DFT results

r²SCAN+rVV10 run on 180° polarization domain wall on (213̄0) in wurtzite-structure GaN, an IDB* with a kink every 2½ cells, whose step moves those kinks, at -3% biaxial strain across the polar axis (remark: this method missed its lab check) finished: expansion normal to the domain wall = 5 pm
r²SCAN+rVV10 run on 180° polarization domain wall on (314̄0) in wurtzite-structure MgTe, an IDB* with a kink every 3½ cells, whose step moves those kinks, at -3% biaxial strain across the polar axis (remark: this method missed its lab check) finished: expansion normal to the domain wall = 9 pm
r²SCAN+rVV10 run on 180° polarization domain wall on (112̄0) in wurtzite-structure BeO, the armchair inversion boundary, at -4% biaxial strain across the polar axis (remark: this method missed its lab check) finished: expansion normal to the domain wall = 2 pm
r²SCAN+rVV10 run on the 180° domain wall on (31-40) in wurtzite ZnS, an IDB* with a kink every 3½ cells, whose step moves those kinks, at -2% biaxial strain across the polar axis (remark: this method missed its lab check) finished: expansion normal to the domain wall = 9 pm
r²SCAN+rVV10 run on 180° polarization domain wall on (112̄0) in wurtzite-structure AlN, the armchair inversion boundary, at +5% biaxial strain across the polar axis (remark: this method missed its lab check) finished: expansion normal to the domain wall = 4 pm
r²SCAN+rVV10 run on 180° polarization domain wall on (112̄0) in wurtzite-structure CuI, the armchair inversion boundary (remark: this method missed its lab check) finished: expansion normal to the domain wall = -12 pm
r²SCAN+rVV10 run on 180° polarization domain wall on (112̄0) in wurtzite-structure SiC, the armchair inversion boundary (remark: this method missed its lab check) finished: expansion normal to the domain wall = 3 pm